Calculated properties

## AlCu2InSSe3 (space group No. 1), substitutional chlorine impurity at the sulfur site, 1 in 4
HSE results
theoretical widest gap near the Fermi level: 1.107 eV
theoretical gap between filled and empty levels: 0.000 eV

## HfS4Sn (space group No. 12), substitutional arsenic impurity at the sulfur site (next to 2 Hf and 1 Sn), 1 in 24
r²SCAN+D3(BJ) results
net spin moment of the cell: 1 μB
largest spin moment on one atom: 0.434 μB

## chalcopyrite zinc tin phosphide (space group No. 122), substitutional selenium impurity at the tin site, 1 in 10
evGW0@r²SCAN results
theoretical widest gap near the Fermi level: 1.096 eV
theoretical gap between filled and empty levels: 1.096 eV
experiment: undoped ZnSnP2 (I-42d): band gap = 1.66 eV (298 K, direct)

## nickel monoaluminide (space group No. 164)
GGA-PBEsol results
density of states within about 0.4 eV of the Fermi level: 1.136 states/eV per atom

## AlIrMnNb (space group No. 216), (110) surface plane, 8.6 Å film
GGA-PBEsol results
density of states within about 0.2 eV of the Fermi level: 0.717 states/eV per atom
spin polarisation near the Fermi level: -11.41 %
largest spin moment on one atom: 3.205 μB

## C3GaTi4 MAX phase, substitutional niobium impurity at the titanium site (3-fold site), 3.12% Nb
HSE results
density of states within about 0.4 eV of the Fermi level: 0.193 states/eV per atom

## AcBiK2Se4 (space group No. 10), neutral selenium self-interstitial, 32-atom cell
r²SCAN results
largest shift of a host atom: 1.185 Å

## Nb5Te (space group No. 65)
r²SCAN results
energy of formation: -0.1 eV per atom

## Cu2HfS3 (space group P21/m), (010) surface, 9.1 Å film
r²SCAN+D3(BJ) results
surface energy: 0.9 J/m²

## L12 Ir3V, substitutional titanium impurity at the vanadium site, 1 in 8
rev-vdW-DF2 results
density of states within about 0.4 eV of the Fermi level: 0.632 states/eV per atom

## N3YZr2 (space group No. 139), (001) surface plane, 13.9 Å film
r²SCAN+D3(BJ) results
theoretical band gap: 0.0 eV

## Br4Cs2Mg (space group No. 139)
HSE results
density: 3.846 g/cm³
mean distance to the nearest neighbour: 2.975 Å
lattice constant a: 5.441 Å
lattice constant c: 17.79 Å
mean distance from Br to its nearest neighbour: 2.691 Å

## CoFeN4Sr2 (space group No. 36)
PBEsol+DMFT results
largest lasting moment of a d shell in the paramagnet: 0.349 μB
largest instantaneous moment of a d shell: 1.885 μB
mass enhancement of the quasiparticles: 1.349

## AgC2N2H4S (space group No. 2), substitutional zinc impurity at the silver site, 1 in 6
WC results
net spin moment of the cell: 1 μB
largest spin moment on one atom: 0.260 μB

## Au4Si, (110)-oriented slab, about 8 Å thick, with Ag for the outermost Au
r²SCAN results
remark: doubtful: so small a gap may close between the k-points
theoretical band gap: 0.1 eV

## Al4Ge2RhY (space group No. 166), neutral rhodium-on-germanium antisite, 32-atom cell
LDA results
density of states within about 0.4 eV of the Fermi level: 0.322 states/eV per atom

## GeLaPRu2 (space group No. 107)
rev-vdW-DF2 results
density of states within about 0.4 eV of the Fermi level: 0.413 states/eV per atom

## cubic zirconium(IV) nitride, substitutional manganese impurity at the zirconium site, 1 in 12
rSCAN results
remark: doubtful: it includes the strain energy of another functional's geometry
substitution energy: 4.9 eV

## cadmium stannate (space group No. 55), substitutional hydrogen impurity at the oxygen site (4-fold site), 1 in 16
r²SCAN results
remark: doubtful: the result may have an error that comes from the set-up or the analysis
mean distance from the doped site to its 4 nearest neighbours: 2.326 Å

## hexagonal WC (space group P-6m2), Nb substituting for W, 1 in 18
AM05 results
density of states within about 0.4 eV of the Fermi level: 0.214 states/eV per atom

## CuRu6Ta5 (space group No. 71), (001) surface plane, 19.7 Å film
GGA-PBEsol results
theoretical band gap: 0.0 eV

## FH4MnO5P (space group No. 2), neutral hydrogen vacancy (site 2 of 4), 24-atom cell, from the pure elements
r²SCAN+rVV10 results
defect formation energy: 1.2 eV

## AuGeLaSr (space group No. 216), neutral lanthanum vacancy, 32-atom cell
optPBE-vdW results
density of states within about 0.4 eV of the Fermi level: 0.500 states/eV per atom

## CoCu2Al4 (space group R-3m), neutral O interstitial, 28-atom cell, from the pure elements
r²SCAN+rVV10 results
remark: doubtful: it includes the strain energy of another functional's geometry
defect formation energy: -3.1 eV

## GeIn2MgO6 (space group No. 146), substitutional phosphorus impurity at the oxygen site (site 2 of 2), 1 in 24
HISS results
theoretical widest gap near the Fermi level: 2.269 eV
theoretical gap between filled and empty levels: 2.269 eV
net spin moment of the cell: 1 μB
largest spin moment on one atom: 0.422 μB

## PbSn4Se5 (space group C2/m), neutral Se vacancy (next to 1 Pb and 5 Sn), 30-atom cell, from the pure elements
LDA results
remark: doubtful: it includes the strain energy of another functional's geometry
defect formation energy: 2.5 eV

## YZnAsO (space group R-3m), neutral As vacancy, 32-atom cell, from the pure elements
HSE results
remark: doubtful: it includes the strain energy of another functional's geometry
defect formation energy: 2.7 eV

## CoGaSn (space group No. 216), substitutional copper impurity at the gallium site, 1 in 8
HSE results
substitution energy: 0.9 eV

## PdPtSc2 (space group No. 225)
r²SCAN results
density of states within about 0.2 eV of the Fermi level: 0.598 states/eV per atom
mean Fermi velocity: 6.248 10⁵ m/s

## TiTa5C3 (space group R3), neutral Ta vacancy (site 2 of 3), 36-atom cell, from the pure elements
TM results
remark: doubtful: it includes the strain energy of another functional's geometry
defect formation energy: 5.9 eV

## Al3N6Sc2Y (space group No. 10)
PET-MAD-S 1.6 (machine-learned potential) results
remark: doubtful: the cell and its end members may not have kept one structure
energy of mixing from YSc5N6 and YAl5N6 in the P2/m structure: 154.3 meV/atom

## As2Sc7Te2 (space group No. 44), neutral scandium vacancy (5-fold site), 33-atom cell
GGA-PBEsol results
remark: doubtful: the average over energy may be far from the value at the Fermi level itself, and can even change the other way
density of states within about 0.4 eV of the Fermi level: 1.022 states/eV per atom